Calculated properties

Formula  Space group  Functional  Formation energy from the elements [eV/atom]
tetragonal MoPdZn2  P4/mmm, No. 123  HSE  -0.18
tetragonal ordered Mg0.5Cd0.5PtIn  P-4m2, No. 115  GGA-PBEsol  -0.46